According to r²SCAN-D4/SMD//B3LYP-D4 with no outer waters and a literature proton hydration energy, the aqueous half-reaction [MoOCl2(H2O)3] + e⁻ ⇌ [MoCl2(OH)2(H2O)2]⁻ (remark: the same calculation in ωB97M-V/SMD missed its lab check; the method's mean absolute error on like measurements is 0.26 V) has an E⁰ vs. standard hydrogen electrode of -0.45 V. According to r²SCAN+rVV10, HNEt2 adsorbed on Si(100)-(2×1), with one Cl on each dimer atom (intact molecule, surface coverage 0.85 nm^-2) has a Bader charge on the adsorbate (net, positive for electron loss) of 0.02 e and a vacuum-level change caused by the adsorbate of -0.33 eV. At the r2SCAN meta-GGA level, wurtzite GaN with 4.17% Lu on the cation sublattice (zero stress, single Ga46Lu2N48 SQS, homogeneous polarization switching via the nonpolar h-BN-like phase) (remark: the same calculation in r2SCAN+rVV10 missed its lab check; real films switch at far lower fields) shows an intrinsic coercive field from the maximum slope of the switching path, forward of 37.6 MV/cm and an Ec,int from the path's maximum slope, backward direction of 37.5 MV/cm. At the CCSD(T)//ωB97X-D3(BJ) level, the gas-phase ion-pair formation e⁻ + AlH2(nBu) → AlH(nBu)⁺ + H⁻ + e⁻ (remark: not checked against measurements) shows a 0 K thermochemical threshold energy of 8.86 eV. At the RPBE//rev-vdW-DF2 level, the (210) surface of hafnium monosilicide (space group Pnma) (outer planes as cut: Si2/Si2/Hf2/Hf2 at depths of 0.0/1.7/1.9/2.4 Å, axes: 6.9 × 3.8 × 5.2 Å) (remark: not checked against measurements) shows a work function Φ of 4.86 eV. According to DFT (PBEsol), migration of the Mn interstitial in rutile tin(IV) oxide (space group P42/mnm) (path: the lowest for long-range travel along one line, charge +3) (remark: the supercell may bias an open shell's anisotropy; not checked against measurements) has a strain derivative of the migration barrier for biaxial strain in the (001) plane (tensile positive) of -42 meV/% and a strain derivative of the migration barrier for uniaxial stress along [100] (tensile strain positive) of -8 meV/%. At the r²SCAN+rVV10 level, the reaction [C4H9O3P]H* + Ru(EtCp)2 → [C4H9O3P]Ru(EtCp)* + EtCpH (Ru(EtCp)2 = bis(ethylcyclopentadienyl)ruthenium) at a full inhibitor layer of butylphosphonic acid (bound by BuPO3H2 + OH* → PC4H10O3* + H2O; 5.4 per nm²) on amorphous Al2O3 with 7.2 OH per nm² (1.11 nm² cell) (remark: not checked against measurements; one patch of a glass that a learned potential made; the reference layer relaxed to a lower form; the slab has a lower form) shows a reaction energy from the separated reactants to the adsorbed products of 2.32 eV. At the r2SCAN meta-GGA level, a Sr atom occupying a Hf lattice site (Sr_Hf) in hafnium zirconate (space group Pc) (ordered alloy, ground-state structure in each charge state) (remark: not checked against measurements) shows a relaxation volume in charge state 0 of 14.8 Å3, a formation energy sensitivity to equibiaxial tensile strain in the (001) plane for the defect with charge 0, ∂E_form/∂ε of -195 meV/% and a strain derivative of the defect formation energy under uniaxial tension along [100], charge state 0 of -85 meV/%. At the r²SCAN on r²SCAN+rVV10 geometries level, the reaction Si-CH3 + HCl → Si-Cl + CH4 of one molecule with one Si-CH3 bond in porous organosilicate glass (SiCOH) with two methyl groups to three Si (modelled as Si27C18O45H54) (at one 1.84 Å bond picked for a low transition state, with the attacked Si bonded to O at 1.62, O at 1.62, O at 1.63 and C at 1.84 Å, and the leaving C to 3 H and 1 Si at angles of 111°, 111° and 112° to the bond) (remark: the same calculation in r2SCAN+rVV10 missed its lab check on reaction energies; the glass is a bond-switching model) shows an energy of reaction (referenced to the free gas and pristine glass, with the byproduct desorbed to the gas phase, negative when favorable) of -1.08 eV. At the r2SCAN meta-GGA level, non-polar orthorhombic (Pbcn) Hf0.5Zr0.5O2 with In on 12.5% of the cation sites and Ta on 12.5% of the cation sites (stress-free, one quasi-random Hf12Zr12In4Ta4O64 cell) (remark: not checked against measurements) shows a smallest of the three pseudocubic lattice parameters of 4.915 Å, a length of the middle pseudocubic axis of 5.226 Å and a largest pseudocubic lattice parameter of 5.750 Å. According to HSE06+rVV10 on r²SCAN+rVV10 geometries, Au adatom on free-standing graphene with a tetravacancy (one C and its three nearest neighbours removed) (remark: the same calculation in r2SCAN+rVV10 missed its lab check) has an E_ads at the most favorable site, referenced to the isolated atom, positive for binding of 1.76 eV and an energy relative to an adatom on the pristine sheet at its deepest site of -1.46 eV. According to r2SCAN meta-GGA, N-adsorbed bcc Mo(110), 1 N atom per simulation cell (surface unit cell of area 112 Å²) has a mean Mo-N bond length at the interface with the substrate, added-atom bonds only of 1.99 Å. At the PBEsol ΔSCF on r²SCAN+rVV10 geometries level, a W atom (bonded to 6 F, and to N of the surface) of intact adsorbed WF6 on clean (100)-oriented TiN surface (θ = 0.86 nm⁻²) (remark: its lab check passed, but had no case like this; its calibration, in a metal, may not carry over; less sure for a transition metal in a compound) shows an EB(W 4f7/2) (EF = 0, calibrated to one experimental line) of 33.69 eV. At the LAK on r²SCAN geometries level, an O atom (bonded to 2 In and 2 Zn; to 2 In and 1 Zn without the defect; 3.62 Å from the defect) at an O vacancy holding one H (charge -1; as H on metal; the missing O was bonded to 1 In, 1 Ga and 2 Zn; nearest metals Zn at 2.0 Å, In at 2.1 Å, Zn at 2.3 Å, Ga at 2.4 Å and Zn at 2.9 Å) in amorphous indium gallium zinc oxide with an atomic ratio of In:Ga:Zn = 5:1:6 (remark: such values missed their lab check; a learned potential made the glass; it may ionize in a larger cell; metals trap two of the electrons, and in HSE06 such forms are almost never as stable as charge +1) shows a C_Q(¹⁷O) of -2.98 MHz. According to LAK on r²SCAN geometries, InGaZnO4 (R3m) with [Al_Ga] = 4.9×10²⁰ cm⁻³ (4% of all Ga sites) (periodically doped crystal, Ga and Zn segregated by layer, neutral dopants, cell held at the pristine r2SCAN size and shape, no spin-orbit interaction) (remark: not checked against measurements) has a CB velocity ratio (doped/undoped, corrected for zone folding, at the EF expected for 1 e⁻ per dopant) of 0.99, a Bloch spectral weight of the unfolded CB where EF would lie if each dopant donated one electron of 100 %, an Al contribution to the conduction band at the energy reached by filling it with one electron per dopant of 0.2 % and a replaced-atom character of the undoped conduction band at the energy corresponding to a filling of one electron per dopant of 0.7 %. According to LAK on r²SCAN geometries, an O atom (neighbours Ga at 1.80 Å (which has 4 O), In at 2.13 Å (5 O), In at 2.15 Å (5 O); 3.21 Å from the defect) at an O vacancy (charge +1; the missing O was bonded to 3 In and 1 Zn; nearest metals Zn at 1.8 Å, In at 2.1 Å, In at 2.2 Å, In at 2.8 Å and Zn at 3.0 Å) in amorphous In-Ga-Zn oxide (In:Ga:Zn = 5:1:3) (remark: a learned potential made the glass; it may ionize in a larger cell; this form is never the stable one in HSE06) has an integrated s spin density within the atom's PAW sphere of 0.007 electrons and a l = 1 projected spin population in the atom's PAW augmentation sphere of 0.030 electrons.